In2AlBN4 (P3m1), 1 + 1 superlattice; vdW-DF-cx; formation energy from the elements: -0.29 eV/atom
SnSSe, two-dimensional (2D) nanosheet, 2L, θ = 180°, S atop Se; HSE03; computed band gap: 1.07 eV
WS2, sheet, two layers, turned 180°, S over S; SCAN; valence band maximum below the vacuum level: 5.76 eV
hexagonal lanthanum germanide LaGe₂ (P6/mmm); LDA; density of electronic states g(E) within roughly 0.4 eV on either side of the Fermi level: 0.614 states/eV per atom
ordered In₀.₅Ga₀.₅Te, two-dimensional (2D) nanosheet, 2L, θ = 180°, Te atop In; r2SCAN+D3(BJ); unit-cell edge length a: 4.182 angstrom; average nearest-neighbor distance: 2.684 angstrom; vertical distance between the top and bottom atoms: 14.04 angstrom; center-to-center interlayer distance: 8.769 angstrom
tetragonal indium sodium oxide InNaO (P4/mmm); MACE-MPA-0 (machine-learned potential); bulk elastic modulus: 61 GPa
tetragonal ordered Li₂InSb₀.₅As₀.₅ (P4/mmm), (1+1) SL; PBE+D3; V/N: 18.5 Å³/atom
antifluorite Mg₂Ge; GGA-PBE; V/N: 23.0 Å³/atom
TaMoW6 (R-3m), 1 + 1 superlattice; revPBE (remark: doubtful: it includes the strain energy of another functional's geometry); formation energy from the elements: -0.05 eV/atom
GaAlN2 (Pmc21); GGA-PBEsol; V/N: 10.9 Å³/atom
tetragonal ordered Mg₀.₂₅Cd₀.₂₅Zn₀.₅O (P4̄m2), (1+1) SL; mBJ; CBM effective mass: 0.40 m_0
SbBiSeTe₂, two-dimensional (2D) nanosheet, 2L, θ = 180°, Te atop Se; HSE; computed min. direct gap: 0.809 eV
B2PSb (R3m); GGA-PBEsol (remark: doubtful: the gap is so narrow that the bands may be inverted); hole effective mass (harmonic mean over directions): 0.253 m_0
Sc2GaN3 (Immm); GGA-PBE; hole effective mass (harmonic mean over directions): 0.430 m_0
H2Cd2O2BrCl (P3m1), 3 + 3 superlattice; GGA-PBE (remark: doubtful: it includes the strain energy of another functional's geometry); formation energy from the elements: -1.05 eV/atom
molybdenum telluride MoTe₂, two-dimensional (2D) nanosheet, bilayer, one layer rotated by 180°, Te at the hollow site; HSE06@PBE; E_vac − E_CBM: 3.47 eV
MgInNb6 (P-4m2), 2 + 2 superlattice; PET-MAD-S 1.6 (machine-learned potential); Voigt–Reuss–Hill shear modulus: 8.65 GPa; Young's modulus (Voigt–Reuss–Hill average): 25.39 GPa
orthorhombic CaBrCl (P2₁2₁2), (2+2) SL; r²SCAN (remark: doubtful); hole effective mass (harmonic mean over directions): 1.361 m_0
AlGaPAs (R3m); LDA; CBM effective mass: 0.10 m_0
trigonal TiMoSiGe (P3m1), (3+3) SL; GGA-PBE; computed band gap: 0.00 eV
nickel bromide NiBr₂, two-dimensional (2D) nanosheet, 2L, parallel, top-layer Br over bottom-layer Ni; LDA; computed band gap: 0.29 eV
cadmium chloride CdCl₂, two-dimensional (2D) nanosheet, 2L, θ = 180°, Cl aligned over a deeper Cl atom; PBE+D3; valence band maximum below the vacuum level: 8.01 eV
Sb₂Se₂Te, two-dimensional (2D) nanosheet; PBE+D3(BJ) (remark: doubtful); valence band maximum below the vacuum level: 4.91 eV
rhombohedral ordered AlP₀.₅Sb₀.₅ (R3m); LDA; computed band gap: 0.48 eV
monoclinic Pt-Ag-Au compound PtAg₂Au₂ (P2/m), (1+1) SL; EAM (force field); Voigt–Reuss–Hill shear modulus: 36.60 GPa; Young's modulus (Voigt–Reuss–Hill average): 101.6 GPa; Voigt-Reuss-Hill Poisson ratio ν_VRH: 0.388; longitudinal acoustic velocity (polycrystalline average): 3.494 km/s; shear sound speed (polycrystalline): 1.494 km/s; Debye temperature from elastic constants: 198.2 K
monoclinic titanium tungsten vanadium oxide TiWV₂O₈ (P2), (1+1) SL; HSEsol; magnetic moment per atom: 0.33 μB/atom
bcc Mo; r²SCAN; density of electronic states g(E) within roughly 0.4 eV on either side of the Fermi level: 0.578 states/eV per atom
InSe, sheet, two layers, turned 180°, Se over Se; optB86b-vdW; computed min. direct gap: 1.200 eV
PbSnSSe (R3m); PET-OMat-S (machine-learned potential); V/N: 27.5 Å³/atom
hexagonal ordered W₀.₅Mo₀.₅N (P6₃/mmc); GGA-PBEsol; unit-cell edge length a: 2.840 angstrom; unit cell dimension c: 11.39 angstrom; crystallographic density Dx: 12.86 g/cm^3; average nearest-neighbor distance: 2.151 angstrom; average bond length from Mo to its 6 closest atoms: 2.212 angstrom
trigonal Fe-Co-Ni compound FeCoNi (P3m1); GGA-PBEsol; formation energy from the elements: 0.04 eV/atom
tetragonal ordered Ba₀.₅Sr₀.₅Cl₂ (P4/mmm), (1+1) SL; GGA-PBE; computed band gap: 5.11 eV